DFT results

(101)-oriented Ba<sub>3</sub>Lu<sub>2</sub>O<sub>6</sub> surface (No. 139) by r2SCAN meta-GGA → surface formation energy 0.8 J/m^2
BaAg2SiSe3S (Cm), (20-1) surface by r2SCAN+rVV10 (remark: may be polar) → surface formation energy 0.7 J/m^2
(331)-oriented MgPd<sub>2</sub>Sb surface (No. 225) by r2SCAN meta-GGA (remark: perhaps lowered by a distortion) → surface formation energy 0.9 J/m^2
MgGaCrO4 (Imma), (121) surface by r2SCAN meta-GGA (remark: may be polar) → surface formation energy 1.8 J/m^2
(11-22)-oriented O<sub>11</sub>SnTa<sub>4</sub> surface (No. 182) by r2SCAN meta-GGA → surface formation energy 1.1 J/m^2
Si3O3N2 (Cmc21), (021) surface by r2SCAN meta-GGA (remark: may be polar) → surface formation energy 2.4 J/m^2
(001)-oriented CdO<sub>14</sub>Pb<sub>3</sub>Ru<sub>4</sub> surface (No. 5) by r2SCAN meta-GGA → surface formation energy 0.9 J/m^2
(010)-oriented AcBiO<sub>2</sub>Te surface (No. 63) by r2SCAN+rVV10 → surface formation energy 0.8 J/m^2